Calculated properties

rev-vdW-DF2 predicts that solid Y(C9H19N2)(C5Me5)2 (C9H19N2 has SMILES CCC(=NC(C)C)[N-]C(C)C) (crystalline molecular solid, P21/c symmetry, primitive-cell Z = 4) has an average Y–N bond length of 2.362 Å, an average Y–C bond length of 2.690 Å, a nearest C–H distance between neighboring molecules of 2.43 Å, a closest approach of carbon atoms in different molecules of 3.39 Å and a closest approach of hydrogen atoms in different molecules of 2.26 Å.